At the HSE06-D3//r2SCAN+rVV10 level, CO on 4H-SiC(0001) terminated by one OH group per surface Si atom (coverage 1.02 per nm², intact) (remark: not checked against measurements; an idealized termination) shows an adsorption energy (negative if bound) of -0.15 eV.
According to HSE06-D3//r2SCAN+rVV10, HCOOH on the (100)-(2×1) face of diamond with one H per dimer atom (coverage 0.99 per nm², intact) (remark: not checked against measurements) has an adsorption energy (negative if bound) of -0.24 eV.
At the ωB97M-V//r2SCAN+rVV10 level, SiF₂ adsorbate on a fluorinated α-Al₂O₃(0001) slab, 15.3 bridging F atoms/nm² (coverage 0.73 per nm², intact) (remark: not checked against measurements) shows an adsorption energy (negative if bound) of -0.24 eV.
At the HSE06-D3//r2SCAN+rVV10 level, imidazole adsorbed on amorphous HfO2 with 6.7 OH per nm² (coverage 0.84 per nm², intact) (remark: not checked against measurements; one small patch, and a learned potential made the glass) shows an adsorption energy (negative if bound) of -1.57 eV.